Calculated properties

Na2ThMoO6 [Pna21] by r²SCAN => calculated energy gap 3.27 eV
Pb2LuTaO6 [P2_1/c] by HSE => calculated energy gap 3.86 eV
Ca7Ga16SiSe16S16 [P2] by r²SCANh => calculated energy gap 2.69 eV
Cu3VSe4 [I-42m] by HSE => calculated energy gap 0.59 eV
Cd7Zn2(OH)Se2S6Cl [P2_1/m] by HSE06+D3 => calculated energy gap 2.24 eV
Cs8Hf2Zr2Ti11GeO35Te [P1] by HSE => calculated energy gap 3.41 eV
Y23Fe8SbO48 [P1] by r²SCANh => calculated energy gap 2.62 eV
RhTaO4 [P2/c] by HSEsol => calculated energy gap 2.94 eV
Ca2AgIO6 [Pnnm] by HSE => calculated energy gap 3.31 eV
NaCdP [Pnma] by r²SCAN => calculated energy gap 0.65 eV
ordered CsSbTe0.25SeS0.75 [P-1] by HSE => calculated energy gap 2.19 eV
LuCdAsSe [P63mc] by DD-r²SCANH with spin-orbit coupling => calculated energy gap 1.71 eV
CaZn(CO3)2 [P-4n2] by HSE => calculated energy gap 5.79 eV
ScHf4N4 [I4/m] by r²SCAN => calculated energy gap 0.00 eV
LiCu2BeAlTe4 [Pnma] by r²SCAN => calculated energy gap 1.02 eV
Ba3HfSnSe4S3 [P6_3] by HSE => calculated energy gap 0.76 eV
Tl6Cd2Br3Cl7 [Cm] by G0W0 with spin-orbit coupling => calculated energy gap 3.62 eV
Cs9SbTe3 [Pm-3m] by G0W0 with spin-orbit coupling => calculated energy gap 1.69 eV
Na8Ti8S31 [P1] by DD-RSH-CAM => calculated energy gap 2.40 eV
RuMo2Te4 [P-1] by HSE => calculated energy gap 0.39 eV
Sr3PbSe4 [Cmcm] by DD-r²SCANH with spin-orbit coupling => calculated energy gap 0.98 eV
MgBe2N2 [P-3m1] by GW (G0W0 from r²SCAN) => calculated energy gap 6.22 eV
Hg6Si2O7 [C2/m] by HSE => calculated energy gap 2.37 eV
Zr6O11 [Pmm2] by HSE => calculated energy gap 1.16 eV